TiW7 in Im-3m was studied in r²SCAN, where its lowest plasma frequency of any direction equals 5.82 eV, its highest plasma frequency of any direction equals 5.82 eV, its plasma frequency along a equals 5.82 eV, its plasma frequency along b equals 5.82 eV, its plasma frequency along c equals 5.82 eV and its root-mean-square Fermi velocity equals 7.71 10⁵ m/s.
a (320)-oriented InAlN2 surface in Pna2_1 was studied in r²SCAN, where its surface energy equals 1.9 J/m2.
Ti4Ga5 in I4/mmm was studied in r²SCAN, where its net magnetic moment equals 0.0 μB/atom.
V2Si2O7 in Fd-3m was studied in r²SCAN+rVV10 with the gap of HSE06, with independent particles, where its film's extinction coefficient k at 193 nm equals 0.53 and its film's refractive index n at 193 nm equals 2.34.
Zn3BeO4 in I-42m was studied in HSE, where its calculated band gap equals 3.4 eV.
LuOF in P21/c was studied in Slack's formula on r²SCAN's elastic constants, where its lattice thermal conductivity at 300 K by Slack's formula equals 5.02 W/(m K).
Zr4PbC3 in R-3m was studied in Ziman's formula (on r²SCAN's electron-phonon coupling, with PBEsol's spin-orbit correction), where its rise of the phonon-limited resistivity with temperature at 300 K in r2SCAN, with any correction for spin-orbit coupling equals 0.425 % per K.
Within r²SCAN, cubic Laves phase GdAl2 is found to have a volume of 20 Å³/atom.
Within r²SCAN+rVV10, C36 MgNi2 in P63/mmc is found to have a calculated band gap of 0.0 eV.
Within r²SCAN+rVV10, with independent particles, ScNi4In in F-43m is found to have a film's extinction coefficient k at 193 nm of 1.89, a film's refractive index n at 193 nm of 1.01 and a thickness for an optical density of 3 at 193 nm of 60 nm.
Within r²SCANh, Y2O2(O2) in P-3m1 is found to have a net magnetic moment of 0.0 μB/atom.
PaCF in R-3m (temperature: 300) was studied in Boltzmann equation in r²SCAN, where its mean lattice thermal conductivity in r2SCAN at 300 K equals 8.15 W/(m K), its lattice thermal conductivity in its worst direction at 300 K by the Boltzmann equation in r2SCAN equals 4.50 W/(m K), its ratio of the best direction's lattice thermal conductivity to the worst's at 300 K by the Boltzmann equation in r2SCAN equals 2.22, its mean width of the phonons, as a share of their frequency, at 300 K by the Boltzmann equation in r2SCAN equals 1.74 % and its share of the lattice thermal conductivity that is tunnelling between modes at 300 K by the Boltzmann equation in r2SCAN equals 1.84 %.
Ta4NiGa in I422 (spin-orbit: if heavy) was studied in Ziman's formula (on r²SCAN's electron-phonon coupling, with PBEsol's spin-orbit correction), where its rise of the phonon-limited resistivity with temperature at 300 K in r2SCAN, with any correction for spin-orbit coupling equals 0.355 % per K.
Within r²SCAN+rVV10, CdMnAl4S8 in P-4 (remark: without scattering by spins) is found to have a lattice thermal conductivity along a at 300 K by the Boltzmann equation in r2SCAN of 6.15 W/(m K), a lattice thermal conductivity along b at 300 K by the Boltzmann equation in r2SCAN of 6.15 W/(m K), a lattice thermal conductivity along c at 300 K by the Boltzmann equation in r2SCAN of 5.34 W/(m K), a mean lattice thermal conductivity with one isotope of each element at 300 K by the Boltzmann equation in r2SCAN of 5.96 W/(m K) and a lattice thermal conductivity in its best direction at 300 K by the Boltzmann equation in r2SCAN of 6.15 W/(m K).
a (105)-oriented Sc5As4S surface in Immm was studied in r²SCAN, where its surface energy equals 0.7 J/m2.
MgPd6Tl in I4mm was studied in r²SCAN, where its width of the hyperbolic range of photon energy equals 0.00 eV, its chroma C* equals 4, its lightness L* equals 83, its redness a* equals -1, its yellowness b* equals 3 and its least plasma energy over polarisations equals 3.17 eV.
La2(CN2)3 in R-3c (temperature: 300) was studied in Boltzmann equation in r²SCAN, where its mean lattice thermal conductivity at 300 K by the Boltzmann equation in r2SCAN equals 1.37 W/(m K), its lattice thermal conductivity in r2SCAN at 300 K in the worst direction equals 1.01 W/(m K), its ratio of the best direction's lattice thermal conductivity to the worst's at 300 K by the Boltzmann equation in r2SCAN equals 2.08, its mean width of the phonons, as a share of their frequency, at 300 K by the Boltzmann equation in r2SCAN equals 7.84 % and its share of the lattice thermal conductivity that is tunnelling between modes at 300 K by the Boltzmann equation in r2SCAN equals 27.86 %.
Within HSE, GaAl3N4 in Pm is found to have a net magnetic moment of 0.0 μB/atom.
Within r²SCAN+rVV10, ZrTa2N in P4/nmm is found to have a volume of 15 Å³/atom.
BeGa2O4 in R-3 was studied in r²SCAN, where its density equals 4.53 g/cm³, its energy above competing phases equals 14 meV/atom and its cohesive energy equals 5.30 eV/atom.
ScNbGe in I4/mmm was studied in GGA-PBEsol, where its density equals 6.36 g/cm³, its energy above competing phases equals 6 meV/atom and its states at Fermi level equals 1.23 per eV per atom.
Within r²SCAN, a (21-31)-oriented NbFeB surface in P-62m is found to have a surface energy of 3.3 J/m2.
SnGeTe3 in P-31m was studied in Boltzmann equation in r²SCAN+rVV10 (remark: without scattering by electrons; metallic, and in good metals electrons carry most of the heat; the lattice part leaves out scattering by electrons, so may be too high), where its ratio of the best direction's lattice thermal conductivity to the worst's at 300 K by the Boltzmann equation in r2SCAN equals 2.43, its lattice thermal conductivity in its worst direction at 300 K by the Boltzmann equation in r2SCAN equals 0.93 W/(m K) and its mean lattice thermal conductivity in r2SCAN with dispersion forces at 300 K equals 1.8 W/(m K).
Within r²SCAN, orthorhombic CaZrO3 in Pnma is found to have a lattice thermal conductivity in its best direction at 300 K by the Boltzmann equation in r2SCAN of 4.52 W/(m K).
Within r²SCAN, NbRhSi in Pnma is found to have a formation energy of -0.9 eV/atom.
Ba3Ge6O9N4 in P3 was studied in Meep, on r²SCAN with the gap of HSE06, where its efficiency of a flat lens's zone at 365 nm equals 44.3 %.
KZn4P3 in R-3m was studied in AMSET without the carriers' screening of phonons (r²SCAN's bands fitted to HSE06's, with spin-orbit coupling), where its mobility of electrons at 900 K by AMSET equals 13 cm²/(V s), its peak power factor with electrons at 900 K by AMSET equals 27.0 μW/(cm K²), its Seebeck coefficient with 10¹⁹ electrons per cm³ at 900 K by AMSET equals -496 μV/K, its peak figure of merit with electrons at 900 K for an assumed lattice equals 1.31, its mobility of electrons at 900 K by AMSET along the second-best axis equals 19 cm²/(V s) and its rate at which polar phonons scatter electrons in the pure crystal at 900 K equals 319.7 per ps.
MgCd2S3 in Cmc21 was studied in r²SCAN+rVV10, where its lattice thermal conductivity along a at 300 K by the Boltzmann equation in r2SCAN equals 5.64 W/(m K), its lattice thermal conductivity along b at 300 K by the Boltzmann equation in r2SCAN equals 6.14 W/(m K), its lattice thermal conductivity along c at 300 K by the Boltzmann equation in r2SCAN equals 6.94 W/(m K), its free path beyond which half of the heat is carried at 300 K by the Boltzmann equation in r2SCAN equals 148.7 nm, its mean lattice thermal conductivity with one isotope of each element at 300 K by the Boltzmann equation in r2SCAN equals 6.38 W/(m K) and its share of the heat-carrying phonons' scattering that is by four-phonon collisions at 300 K by the Boltzmann equation in r2SCAN equals 20.2 %.
Within r²SCAN+rVV10, monoclinic Dy2O3 in C2/m is found to have a density of 9.12 g/cm³ and an energy above competing phases of 16 meV/atom. When Dy2O3 (Mn2O3 type, Ia-3) is measured, the density is 8.164 g/cm³ (298 K, X-ray).
312 MAX phase Ti3GeC2 was studied in r²SCAN, from the optical spectrum, where its plasma energy of the free electrons equals 4.21 eV.
Sr2VO4 in Fd-3m was studied in HSE (remark: the magnetic order is undecided), where its net magnetic moment equals 0.0 μB/atom.
TaCo3Ga2 in P-3m1 was studied in GGA-PBEsol, where its shear modulus equals 89 GPa and its Young's modulus equals 235 GPa.